Calculated properties

Within HSE06 on r2SCAN geometries, the recoil ejection of F from the surface of free-OH-terminated a-SiO2, reconstructed, then dosed with HF at 0.7 nm⁻² (F recoil perpendicular to and away from the surface, outermost site, 1 F–Si surface bond, cell area 1.45 nm², 0 K) (remark: not checked against measurements; a learned potential made the glass) is found to have a frozen-geometry removal energy E_rem of neutral F of 6.95 eV. Within RPBE on r2SCAN geometries, the recoil ejection of H from the surface of initially bare Si(100), with buckled dimers (p(2×2)), then modified (added HBr: 5.1 per nm²) (kick along the outward normal to the H atom, which has 1 H-Si bond to the surface and lies 1.07 Å below the highest atom, 1.18 nm² cell at 0 K) (remark: the same calculation in r2SCAN missed its lab check on differences between elements' cohesive energies) is found to have a frozen-geometry removal energy E_rem of neutral H of 3.41 eV. The recoil ejection of HfCl4 from the surface of amorphous HfO2 with 6.7 OH per nm², then modified (OH replaced by Cl: 6.7 per nm²) (kick along the outward normal to the group HfCl4 as a whole with ligands that it shared with its neighbours, which has 2 Hf-O and 4 Cl-Hf bonds to the surface and whose Hf lies 2.37 Å below the highest atom, 1.19 nm² cell at 0 K) was studied in PBEsol on r2SCAN geometries (remark: not checked against measurements; a learned potential made the glass), where its unrelaxed removal energy of neutral HfCl4 (all atoms fixed) equals 12.55 eV. Within RPBE on r2SCAN geometries, the recoil ejection of MoO2 from the surface of MoS2 monolayer with S partially exchanged for O (2.9 × 10¹⁴ cm⁻²) (MoO2 incl. shared ligands, outward surface-normal kick, 4 Mo-S, 4 O-Mo surface bonds, Mo 1.66 Å below the top atom, 1.40 nm² cell, 0 K) (remark: not checked against measurements) is found to have an unrelaxed removal energy of neutral MoO2 (all atoms fixed) of 14.63 eV. Within r2SCAN+rVV10 on r2SCAN geometries, the recoil ejection of WF from the surface of clean W(110) + 7.1 F/nm² (outward kick normal to the surface on all of WF including shared ligands, 10 W-W, 1 W-F, 1 F-W bonds to the surface, W 1.55 Å below the highest atom, A = 0.85 nm², T = 0 K) (remark: the same calculation in r2SCAN missed its lab check on differences between elements' cohesive energies) is found to have an unrelaxed removal energy of neutral WF (all atoms fixed) of 10.28 eV. Within r2SCAN+rVV10 on r2SCAN geometries, the recoil ejection of GeF from the surface of initially bare Ge(100), with buckled dimers (p(2×2)), then modified (added F: 1.6 per nm²) (kick along the outward normal to the group GeF as a whole, which has 3 Ge-Ge bonds to the surface and whose Ge lies 1.68 Å below the highest atom, 1.28 nm² cell at 0 K) (remark: the same calculation in r2SCAN missed its lab check on differences between elements' cohesive energies) is found to have an unrelaxed removal energy of neutral GeF (all atoms fixed) of 4.74 eV. The recoil ejection of AlF from the surface of clean Al(100) + 9.4 F/nm² (COM kick to AlF along the outward normal, 4 Al-F bonds to slab, group's Al at depth 2.09 Å from topmost atom, A_cell = 1.27 nm², T = 0 K) was studied in r2SCAN+rVV10 on r2SCAN geometries (remark: the same calculation in r2SCAN missed its lab check on differences between elements' cohesive energies), where its unrelaxed removal energy of neutral AlF (all atoms fixed) equals 7.57 eV. The recoil ejection of F from the surface of AlN(0001) at an F coverage of 3/4 relative to the outermost Al atoms (F recoil perpendicular to and away from the surface, outermost site, 1 F–Al surface bond, cell area 1.00 nm², 0 K) was studied in HSE06 on r2SCAN geometries (remark: not checked against measurements), where its frozen-geometry removal energy E_rem of neutral F equals 6.84 eV. The recoil ejection of H from the surface of clean Mo(110) + 3.6 H/nm² (momentum imparted along the outward normal to the topmost atom, H, held to the surface by 3 H-Mo bonds, 0.84 nm² surface cell at 0 K) was studied in RPBE on r2SCAN geometries (remark: the same calculation in r2SCAN missed its lab check on differences between elements' cohesive energies), where its frozen-geometry removal energy E_rem of neutral H equals 2.93 eV. Within HSE06 on r2SCAN geometries, the recoil ejection of Si from the surface of 4H-SiC(000-1), with one H on each top C atom (kick along the outward normal to the Si atom, which has 4 Si-C bonds to the surface and lies 1.70 Å below the highest atom, 0.98 nm² cell at 0 K) (remark: not checked against measurements) is found to have a frozen-geometry removal energy E_rem of neutral Si of 13.70 eV. Within r2SCAN+rVV10 on r2SCAN geometries, the recoil ejection of CuBr from the surface of clean Cu(111) + 4.6 Br/nm² (kick along the outward normal to the group CuBr as a whole with ligands that it shared with its neighbours, which has 9 Cu-Cu and 2 Br-Cu bonds to the surface and whose Cu lies 2.02 Å below the highest atom, 0.66 nm² cell at 0 K) (remark: the same calculation in r2SCAN missed its lab check on differences between elements' cohesive energies) is found to have an unrelaxed removal energy of neutral CuBr (all atoms fixed) of 5.31 eV. The recoil ejection of Al(OH) from the surface of hydroxylated α-Al2O3(1-102), with 4.1 terminal OH and 4.1 bridging OH per nm² (kick along the outward normal to the group Al(OH) as a whole, which has 5 Al-O bonds to the surface and whose Al lies 2.26 Å below the highest atom, 1.22 nm² cell at 0 K) was studied in PBEsol on r2SCAN geometries (remark: not checked against measurements), where its unrelaxed removal energy of neutral Al(OH) (all atoms fixed) equals 12.00 eV.